AM05 predicts that MoAs2 (Cmc21) (-2% biaxial strain in the (001) plane) has a density of states within about 0.2 eV of the Fermi level of 0.197 states/eV per atom.

MACE-MPA-0 (machine-learned potential) gives Ag2ZnSnS3Te (Cm) (+1.5% shear strain between [100] and [010]) an energy relative to the unstrained cell of 0.112 meV/atom and a shear stress of 0.094 GPa.

rVV10 gives NbTaI6Br2 (C2) (-1.5% uniaxial strain along [010]) a volume of 34.3 Å³ per atom.

PET-MAD-S 1.6 (machine-learned potential) predicts that Au2CaSiS4 (I222) has a lowest optical phonon at the zone centre (negative if imaginary) of 32.69 cm⁻¹.

GGA-PBEsol predicts that MnCoNi2 (Pmmm) (+1.5% biaxial strain in the (001) plane, other dimensions held) has a mean distance to the nearest neighbour of 2.442 Å, a shortest distance from Ni to its first shell of neighbours of 2.414 Å and a longest distance from Ni to its first shell of neighbours of 2.526 Å.

WC gives CoTaSi (Pnma) a formation energy of -0.78 eV per atom.

PBE0 gives CoPS (Pca21) a calculated smallest direct gap of 3.204 eV and a median energy of the optical transitions of 5.138 eV.

HSE gives SnNb7 (I4/mmm) a calculated band gap of 0.00 eV.

HSE gives Zr3Ca4O10 (I4/mmm) (at 6 GPa) a calculated band gap of 4.77 eV.

MACE-MPA-0 (machine-learned potential) gives Sn2Rh (I4/mcm) (-1% biaxial strain in the (110) plane) an energy relative to the unstrained cell of 2.729 meV/atom and a mean in-plane stress, positive in tension of -2.224 GPa.

PET-OMat-S (machine-learned potential) gives Pb6S5 (C2/m) a shear modulus (Hill average) of 16.79 GPa, a Young's modulus (Hill average) of 43.76 GPa, a Poisson's ratio (Hill average) of 0.303, a longitudinal speed of sound in a polycrystal of 2.813 km/s, a transverse speed of sound in a polycrystal of 1.495 km/s and an elastic Debye temperature of 163.4 K.

GGA-PBEsol gives KAuCdSe2 (P2/c) a bulk modulus of 21 GPa.

GFN1-xTB (tight binding) gives Al4Ga3P6As (R3m) (+3.6% biaxial strain in the (0001) plane) a volume of 23.2 Å³ per atom.

HISS gives MgTiCl6 (P3) (remark: doubtful: it includes the strain energy of another functional's geometry) an energy relative to the R-3 order of 24.46 meV/atom.

r²SCAN predicts that AgRbSiCl6 (P312) has a volume of 29.4 Å³ per atom.

GGA-PBEsol predicts that In4IrSc5 (P4/mmm) (-0.5% biaxial strain in the (001) plane) has a density of states within about 0.2 eV of the Fermi level of 0.862 states/eV per atom, an energy relative to the unstrained cell of 0.416 meV/atom and a mean in-plane stress, positive in tension of -0.343 GPa.

HSE gives beta-Li3N (+4.5% shear strain between [11-20] and [1-100]) a calculated band gap of 2.24 eV. Measurements on unstrained Li3N (P6/mmm) find a band gap of 2.2 eV (300 K).

PET-OMat-S (machine-learned potential) gives ZrNbN2 (C2/m) a shear modulus (Hill average) of 102.3 GPa, a Young's modulus (Hill average) of 270.9 GPa, a Poisson's ratio (Hill average) of 0.324, a longitudinal speed of sound in a polycrystal of 7.190 km/s, a transverse speed of sound in a polycrystal of 3.668 km/s and an elastic Debye temperature of 540.9 K.

r²SCAN gives PdSn3 (Cmce) (+3% biaxial strain in the (100) plane) (remark: doubtful) an energy relative to the unstrained cell of 18.09 meV/atom.

HSE predicts that OsMoKO6 (P312) has a net magnetic moment of 0.33 μB per atom.

PET-MAD-S 1.6+D3(BJ) (machine-learned potential) gives Mo3S4Se2 (Cm) a formation energy of -0.96 eV per atom.

HISS gives C20H8Cl4N2 (P21/c) a calculated smallest direct gap of 1.071 eV.

GGA-PBEsol predicts that InAl2B2BiSb4 (Imm2) has a calculated band gap of 0.00 eV.

HSE gives GaGeBi2 (Fm-3m) a calculated band gap of 0.00 eV.

r2SCAN+rVV10 predicts that V3GaN (Cmcm) has a calculated band gap of 0.00 eV.

HSE gives Al2GaN2As (P3m1) (-0.75% biaxial strain in the (10-10) plane) a density of states within about 0.4 eV of the Fermi level of 0.075 states/eV per atom.

r²SCAN gives Ag4Cu (Immm) an elastic Debye temperature of 207.0 K.

r²SCAN predicts that PtCuGaZn (F-43m) (on the lattice of PtCuGaAl) has a mean distance to the nearest neighbour of 2.620 Å and a mean distance from the Zn site to its 8 nearest neighbours of 2.620 Å.

DFT-LDA predicts that AlAuSiSe4 (I-4) (remark: doubtful) has a hole mass (harmonic mean over directions) of 1.171 m_e.

r²SCAN predicts that SnAlCuSe4 (I-4) has a volume of 25.1 Å³ per atom.

PET-MAD-S 1.6+D3(BJ) (machine-learned potential) predicts that C2HgN2Se2 (P21/c) has a formation energy of 0.33 eV per atom.

AM05 predicts that ordered CdS0.125Se0.875 (P3m1) (remark: doubtful: it includes the strain energy of another functional's geometry) has a formation energy of -0.58 eV per atom.